DFT results

When Ir3Co4 in R3m (+2% uniaxial deformation along [1-100]) is calculated with DFT-PBEsol, the electronic DOS in a window of about ±0.2 eV centered on the Fermi energy is 1.199 states/eV per atom, the near-EF spin polarization is -28.64 %, the maximum spin magnetic moment on a single atom is 1.784 μB, the strain energy is 7.001 meV per atom and the uniaxial stress (tension positive) is 8.992 GPa.
When CaCoNiPb2 in P42/mmc is calculated with WC, the electronic DOS in a window of about ±0.2 eV centered on the Fermi energy is 0.675 states/eV per atom, the near-EF spin polarization is -9.05 % and the maximum spin magnetic moment on a single atom is 1.055 μB.
We ran AM05 on LaLuAsBi in R3m and found that its electronic DOS in a window of about ±0.2 eV centered on the Fermi energy is 0.179 states/eV per atom and its mean magnitude of the group velocity on the Fermi surface is 5.612 10⁵ m/s.
When Ru3IrCo3 in R3m is calculated with DFT-r2SCAN, the electronic DOS in a window of about ±0.2 eV centered on the Fermi energy is 0.999 states/eV per atom, the near-EF spin polarization is -15.28 % and the maximum spin magnetic moment on a single atom is 2.050 μB.
When Ta2Fe3Co in R-3m (spins up-up-down) is calculated with MVS, the electronic DOS in a window of about ±0.2 eV centered on the Fermi energy is 1.067 states/eV per atom, the near-EF spin polarization is 9.07 % and the maximum spin magnetic moment on a single atom is 2.561 μB.
When MnIr2Ge in Fm-3m is calculated with DFT-r2SCAN, the electronic DOS in a window of about ±0.2 eV centered on the Fermi energy is 0.310 states/eV per atom, the mean magnitude of the group velocity on the Fermi surface is 4.984 10⁵ m/s, the near-EF spin polarization is 95.76 % and the maximum spin magnetic moment on a single atom is 3.854 μB.
When NiBiNO in P4/nmm (12 GPa) is calculated with rSCAN, the electronic DOS in a window of about ±0.2 eV centered on the Fermi energy is 0.215 states/eV per atom.
When Ge3Pb5 in Fmm2 is calculated with DFT (LDA), the electronic DOS in a window of about ±0.2 eV centered on the Fermi energy is 0.247 states/eV per atom.
We ran MGGAC on Sc3S2 in R-3m (-4.5% biaxial strain in the (10-10) plane, other dimensions held) and found that its electronic DOS in a window of about ±0.2 eV centered on the Fermi energy is 0.740 states/eV per atom.
We ran r2SCAN+SOC on NbPd2 in Immm (+2.4% biaxial strain in the (001) plane, other dimensions held) and found that its electronic DOS in a window of about ±0.2 eV centered on the Fermi energy is 0.630 states/eV per atom, its mean magnitude of the group velocity on the Fermi surface is 5.276 10⁵ m/s, its strain energy is 25.49 meV per atom and its average in-plane stress (tensile positive) is 10.18 GPa.
We ran DFT-HSE06 on AlB2-type zirconium boride (+1% uniaxial deformation along [0001]) and found that its electronic DOS in a window of about ±0.2 eV centered on the Fermi energy is 0.081 states/eV per atom, its strain energy is 1.357 meV per atom and its uniaxial stress (tension positive) is 4.255 GPa.
We ran mBEEF on Sc4NiPd2Zn in R-3m and found that its electronic DOS in a window of about ±0.2 eV centered on the Fermi energy is 0.684 states/eV per atom.
When InBiO2 in C2/c is calculated with DFT-r2SCAN, the electronic DOS in a window of about ±0.2 eV centered on the Fermi energy is 0.131 states/eV per atom.
When NbSi3C2Ge2 in P-4m2 is calculated with WC (remark: doubtful), the electronic DOS in a window of about ±0.2 eV centered on the Fermi energy is 0.327 states/eV per atom.
We ran HISS on Zr6C in P-31m and found that its electronic DOS in a window of about ±0.2 eV centered on the Fermi energy is 0.462 states/eV per atom, its VRH shear modulus G is 71.09 GPa, its Hill-averaged Young's modulus is 176.0 GPa, its elastic tensor component C11 is 208.6 GPa, its elastic tensor component C12 is 68.66 GPa and its elastic tensor component C13 is 59.04 GPa.
We ran DFT (LDA) on ScZrBi in I4/mmm ((110) biaxial strain, ε∥ = -4.5%, ε⊥ = 0) and found that its electronic DOS in a window of about ±0.2 eV centered on the Fermi energy is 0.956 states/eV per atom.